| Formula | System | Theory | Remark | Reactant complex energy with respect to the isolated molecule and the empty glass [eV] |
|---|---|---|---|---|
| amorphous Si36F8O68 representing fluorosilicate glass (SiOF) with 7 at.% F | reaction Si-F + H2 → Si-H + HF of one molecule with one Si-F bond, at one 1.58 Å bond picked as typical, with the attacked Si bonded to F at 1.58, O at 1.60, O at 1.61 and O at 1.61 Å, and the leaving F to 1 Si | PBE0-D3(BJ) on r2SCAN+rVV10 geometries | not checked against measurements; the glass is a bond-switching model | -0.12 |
| hydrogenated amorphous silicon carbonitride (SiCN:H) with 21% H (modelled as Si46N32C26H28) | reaction Si-C + NH3 → Si-NH2 + H-C of one molecule with one Si-C bond, at one 1.91 Å bond picked as typical, with the attacked Si bonded to 2 N and 2 C, and the leaving C to 4 Si at angles of 98°, 118° and 137° to the bond | r2SCAN+rVV10 | not checked against measurements; the glass is a bond-switching model; this glass's gap and easiest reactions may be those of defects | -0.53 |